Calculated properties

We ran DFT (PBE) on the (100) TaGa3 surface in I4/mmm (3.8-Å-thick slab) and found that its mean distance to the nearest neighbour is 2.623 Å, its distance between the film's outermost nuclei is 2.924 Å and its shortest distance between two atoms is 2.606 Å.

When Sn2GeSeTe2 in P3m1 is calculated with DFT-LDA, the electron effective mass is 0.40 m_e.

When the (110) TiCo2Al surface in P4/mmm (8.3-Å-thick slab) is calculated with DFT (PBEsol), the work function is 4.56 eV.

When Ge_i^{0} in GaSiGe2 in P1 (simulation box of 32 atoms) is calculated with DFT-LDA, the density of states within about 0.4 eV of the Fermi level is 0.366 states/eV per atom.

When the (110) stannous sulfide surface in Pnma (5.6-Å-thick slab) is calculated with DFT-LDA, the electron affinity is 4.56 eV. In the lab, SnS (Pnma) shows an electron affinity of 3.65 eV (single crystal, 300 K, XPS and IPES).

When the (110) chalcopyrite silver gallium disulfide surface (6.1-Å-thick slab) is calculated with PET-OMat-S+D3(BJ) (machine-learned potential), the surface energy is 0.60 J/m2.

We ran MEAM (force field) on the (111) L12 MnNi3 surface in Pm-3m (4.1-Å-thick slab) and found that its surface energy is 1.56 J/m2.

When a film with its surfaces parallel to the (110) planes of silicon(IV) sulfide (≈14-Å-thick layer) is calculated with HSE06 hybrid DFT, the ionization potential is 7.52 eV.

We ran PET-OMat-S (machine-learned potential) on Ag2CuAl in Cm and found that its formation energy is -0.06 eV/atom.

When Y2ScAlN4 in R3m is calculated with DFT (PBE), the lowest optical phonon at the zone centre (negative if imaginary) is 111.3 cm⁻¹.

We ran SevenNet-0 (machine-learned potential) on Co3Pd in Imm2 and found that its shear modulus (Hill average) is 55.55 GPa, its Young's modulus (Hill average) is 149.4 GPa, its Poisson's ratio (Hill average) is 0.345, its longitudinal speed of sound in a polycrystal is 4.941 km/s, its transverse speed of sound in a polycrystal is 2.403 km/s and its elastic Debye temperature is 349.0 K.

When a film with its surfaces parallel to the (0001) planes of metallic silver (approximately 7 Å thick, with Cu on the outermost Ag sites) is calculated with DFT (PBEsol), the work function is 4.64 eV.

When Vac_C^{0} (site 1 of 3) in Si6C5Ge in Pmm2 (simulation box of 48 atoms) is calculated with r2SCAN+rVV10, the density of states within about 0.4 eV of the Fermi level is 0.081 states/eV per atom.

When tantalum digermanide in P3212 is calculated with DFT-LDA, the density of states within about 0.4 eV of the Fermi level is 0.323 states/eV per atom.

We ran MACE-MPA-0 (machine-learned potential) on Vac_Ca^{0} in CaNi2P2 in I4/mmm (25-atom supercell, referenced to the pure elements) and found that its formation energy is 2.98 eV.

When P_Sb^{0} in Al4PAs2Sb in Pmm2 (simulation box of 32 atoms) is calculated with HSE06@PBE, the calculated widest gap near the Fermi level is 1.583 eV and the calculated gap between filled and empty levels is 1.583 eV.

We ran DFT-LDA on GaVC2 in P63mc and found that its electron effective mass is 0.65 m_e.

When In2GaAlP4 in P3m1 is calculated with HSE03, the calculated widest gap near the Fermi level is 1.273 eV and the calculated gap between filled and empty levels is 1.273 eV. Experimentally, Al0.25Ga0.25In0.5P (alloy, F-43m) has a band gap of 2.25 eV (disordered alloy, at direct-indirect crossover composition).

When Ge_i^{0} in GeSi4 in Cm (simulation box of 30 atoms) is calculated with r2SCANh (remark: doubtful: the run may have ended in a false, metastable or unconverged electronic or spin state), the calculated gap between filled and empty levels is 0.000 eV.

When ZnTiO2Cl2 in Pmm2 is calculated with PBE+D3(BJ), the lattice constant a is 3.341 Å, the lattice constant b is 3.717 Å, the lattice constant c is 8.062 Å, the density is 3.585 g/cm³, the mean distance to the nearest neighbour is 2.094 Å and the mean spacing of the layers is 8.062 Å.

When a neutral Ta interstitial in TaNbP2 in Cm (24-atom cell, from the pure elements) is calculated with RPBE (remark: doubtful: it includes the strain energy of another functional's geometry), the formation energy is 6.95 eV.

We ran r2SCAN meta-GGA on Se_F in H4AsF in P63mc (substituted fraction x = 1/6) (remark: doubtful: it includes the strain energy of another functional's geometry) and found that its substitution energy is 4.73 eV.

When the (0001) A-type lanthanum sesquioxide surface (6.2-Å-thick slab) is calculated with PBE+D3(BJ) (remark: doubtful: it includes the strain energy of another functional's geometry), the surface energy is 0.96 J/m2.

When the (101) copper monoxide surface in P42/mmc (10.1-Å-thick slab) is calculated with DFT (PBEsol), the surface energy is 0.75 J/m2.

We ran r2SCAN meta-GGA on a free-standing 2D crystal of Cr3CoS4Br4 (remark: doubtful: it includes the strain energy of another functional's geometry) and found that its energy of mixing from CrSBr and CoSBr as such sheets is 23.96 meV/atom.

We ran LAK on the (11-20) Al2AsBi surface in P3m1 (6.4-Å-thick slab) and found that its electron affinity is 4.28 eV.

When Vac_Cd^{0} (site 2 of 3) in Cd3HgS4 in P3m1 (32-atom supercell, referenced to the pure elements) is calculated with MACE-MPA-0 (machine-learned potential), the formation energy is 2.98 eV.

When the (001) common salt surface (5.6-Å-thick slab) is calculated with HSE06@PBE, the calculated band gap is 6.38 eV. Measurements on bulk NaCl (NaCl structure, Fm-3m) find a band gap of 8.5 eV (approximate value).

We ran DFT-LDA on ScInO3 in R-3 and found that its hole mass (harmonic mean over directions) is 1.758 m_e.

We ran optB86b-vdW on B_i^{0} in boron nitride in P-6m2 (simulation box of 48 atoms) and found that its net spin moment of the cell is 1 μB and its largest spin moment on one atom is 0.268 μB.

We ran DFT-LDA on P_O in aluminum chloride oxide in Pmmn (substituted fraction x = 1/8) (remark: doubtful: it includes the strain energy of another functional's geometry) and found that its substitution energy is 9.38 eV.

When a free-standing 2D crystal of MnNiCl4 is calculated with DFT (PBEsol), the largest spin moment on one atom is 4.293 μB.